Calculated properties

## CoSnSi in P21/m
DFT-r2SCAN results
volume: 16 Å³ per atom

## tetragonal Ti5TaSb2 (titanium tantalum antimonide) in P-4m2
DFT-HSE06 results
volume: 18 Å³ per atom

## tetragonal Sc2La2Ge2N in I4/mmm
PET-MAD-S 1.6 (machine-learned potential) results
volume: 22 Å³ per atom

## orthorhombic In4NAs3 in Amm2
PBEsol+D3(BJ) results
volume: 24 Å³ per atom

## monoclinic ordered Sc0.5In0.25Al0.25N in Pm, +2% axial strain in the [010] direction
DFT-r2SCAN results
lattice constant a: 5.158 Å
lattice constant b: 3.500 Å
lattice constant c: 5.988 Å
density: 4.420 g/cm³
mean distance to the nearest neighbour: 2.003 Å
shortest distance from N to its first shell of neighbours: 1.881 Å

## KYSeS in C2/m
PET-OMat-S (machine-learned potential) results
volume: 28 Å³ per atom

## monoclinic IrCdRbBr4Cl2 in C2, +1.2% biaxial strain parallel to (100)
TASK results
calculated band gap: 2.6 eV

## trigonal Ga6NP4As in P3m1
rev-vdW-DF2 results
formation energy: -0.3 eV per atom